DFT results

crystal; system; method; remark; result
α-cristobalite SiO2(101) terminated by 4.9 non-geminal single silanol groups per nm²; reaction O-H* + Cu(acac)2 → O-Cu(acac)* + Hacac (first ligand exchange), periodic surface cell, 1.63 nm²; r2SCAN+rVV10; -; "ZPE correction to the activation barrier, relative to the adsorbed state -0.04 eV; zero-point vibrational contribution to the energy of the activated complex, relative to the separated reactants -0.04 eV; zero-point vibrational energy (ZPVE) correction to the adsorption energy of the reactant before it reacts 0.01 eV; zero-point energy correction to the reaction energy from the separated reactants to the separated products 0.01 eV"
H:Si(001)-2×1; reaction SnCl2(g) + H* → SnHCl2* (insertion in a surface bond) at a surface Ge atom next to Si, slab area 2.36 nm² per cell; r2SCAN+rVV10; -; "ZPE correction to the activation energy relative to the adsorbed state -0.04 eV; zero-point correction to ETS − E(separated reactants) -0.04 eV; ΔZPE of adsorption prior to reaction 0.00 eV; zero-point correction to the reaction energy (from the separated reactants to the product) 0.01 eV"
AlN(0001) with 0.75 ML OH and 0.25 ML H2O on the top-layer Al sites; etch step *Al + *OH + HF(g) + H2O(g) → *Al-F + H2O(g) + H2O(g) (HF turning OH into H2O, with H2O as the proton's relay), supercell cross-section 1.00 nm²; r2SCAN+rVV10; "other bonds change too; the polar slab has an unscreened field; the surface is metastable, as it has a lower form"; "zero-point correction to the activation barrier (from an intermediate) 0.00 eV; zero-point energy difference, transition state minus isolated reactants 0.23 eV; zero-point energy correction to the reaction energy from separated reactants to separated products 0.00 eV"
clean Si(001)-(2×1) apart from the reaction site; "reaction Ge2H5* → GeH2* + GeH3* (decomposition of an adsorbed fragment; the group's GeH3 moves to a surface Si atom that is bonded to its site, and its Ge atom bonds to a surface Si atom that is bonded to its site) at neighbouring atoms of two dimers in one row (Si-Ge2H5 and Si-H), periodic surface cell, 2.36 nm²"; r2SCAN+rVV10; -; ZPE correction to the barrier -0.02 eV
a-Al2O3 surface, F surface density 7.2 nm⁻²; ligand transfer F* + AlCl(CH3)2 → CH3* + AlFCl(CH3), which hands CH3 to a top Al atom (originally bonded to 2 O and 2 F), 1.11 nm^2 surface supercell; r2SCAN+rVV10; "one patch of a glass that a learned potential made; the surface is metastable, as it has a lower form"; "ZPE correction to the activation energy from the adsorbed state -0.01 eV; zero-point contribution to the energy of the transition state above the separated reactants 0.04 eV; ΔZPE_ads (before reaction) 0.05 eV; zero-point energy correction to the reaction energy, from separated reactants to separated products 0.01 eV"
germanium (100) surface in the 2×1 reconstruction with one hydrogen atom at each end of every dimer; etch step (*Ge)2(*GeH)GeH + H2O(g) + H2O(g) → (*Ge)2(*GeH)Ge(OH) + H2(g) + H2O(g) (H2O replacing H, with a second H2O as the proton's relay), supercell cross-section 1.28 nm²; r2SCAN+rVV10; -; "zero-point energy correction to the barrier relative to the adsorbed reactant -0.11 eV; zero-point energy difference, transition state minus isolated reactants 0.01 eV; E_coads(with ZPE) − E_coads(without ZPE) for both molecules before reaction 0.12 eV; zero-point energy correction to the reaction energy from separated reactants to separated products -0.15 eV"
otherwise hydrogen-covered (0001) face of 4H-SiC with bilayer steps; "reaction SiH3* → SiH2* + H* (decomposition of an adsorbed fragment; the group's H moves to a surface C atom that is two bonds from its site) at two neighbouring atoms of a step's edge (C-SiH3 and bare C), periodic surface cell, 2.62 nm²"; r2SCAN+rVV10; -; "ZPE correction to the barrier -0.10 eV; zero-point vibrational energy (ZPVE) correction to the reaction energy 0.04 eV"
adsorbate-free TiN(100); reaction Si2H6 → SiH3* + SiH3* (dissociative adsorption), periodic surface cell, 1.16 nm²; r2SCAN+rVV10; -; "ZPE correction to the activation barrier, relative to the adsorbed state -0.03 eV; zero-point vibrational contribution to the energy of the activated complex, relative to the separated reactants 0.01 eV; zero-point vibrational energy (ZPVE) correction to the adsorption energy of the reactant before it reacts 0.04 eV; ΔZPE of reaction (separated reactants → product) 0.07 eV"
amorphous InGaZnO4 with 6.9 OH/nm²; "reaction O-WF5* + H2O → O-WF4(OH)* + HF (co-reactant's ligand exchange; following O-H* + WF6 → O-WF5* + HF; the grafted W is bonded to one O and one OH of the surface), periodic surface cell, 1.16 nm²"; r2SCAN+rVV10; one patch of a glass that a learned potential made; "ZPE correction to the activation barrier, relative to the adsorbed state 0.01 eV; zero-point vibrational contribution to the energy of the activated complex, relative to the separated reactants 0.11 eV; zero-point vibrational energy (ZPVE) correction to the adsorption energy of the reactant before it reacts 0.10 eV; zero-point energy correction to the reaction energy from the separated reactants to the separated products 0.01 eV"
unpassivated clean AlN(10-10) surface; reaction Si (adatom) + Al (top layer) → Si (top layer) + Al (adatom) (an adatom's exchange into the top layer), periodic surface cell, 1.23 nm²; r2SCAN+rVV10; -; "ZPE correction to the barrier -0.01 eV; zero-point vibrational energy (ZPVE) correction to the reaction energy 0.01 eV"
HfF4(100) with one added HfF4 unit; ligand transfer F* + SiCl2(CH3)2 → Cl* + SiFCl(CH3)2, which hands Cl to the added Hf atom (originally bonded to 6 F), 1.52 nm² cell; r2SCAN+rVV10; -; "ZPE correction to the activation energy from the adsorbed state 0.00 eV; zero-point contribution to the energy of the transition state above the separated reactants 0.04 eV; ΔZPE_ads (before reaction) 0.03 eV; zero-point energy correction to the reaction energy, from separated reactants to separated products 0.01 eV"
otherwise clean InP(110); "reaction C2H5* → H* + C2H4(g) (β-hydride elimination; the group's β H atom goes to a surface P atom that is bonded to its site) at two bonded surface atoms (In-C2H5 and bare P), 1.47 nm² cell"; r2SCAN+rVV10; the reference surface relaxed to a lower form; "ZPE correction to the barrier -0.18 eV; ZPE contribution to the reaction energy, taken to the separated products -0.15 eV"
β-Si3N4(0001) with 6.0 NH2 and 6.0 NH per nm²; "etch step (*N)2(*NH)Zr(NH2) + HF(g) → (*N)2(*NH)ZrF + NH3(g) (HF replacing NH2; Zr in place of the reacting Si atom; the site also has a dative bond to *NH), 1.50 nm² cell"; r2SCAN+rVV10; "the saddle covers only a later part of the step; the saddle may be that of another motion"; "zero-point correction to the activation barrier (from the start of the path) -0.03 eV; zero-point energy difference, transition state minus isolated reactants 0.15 eV"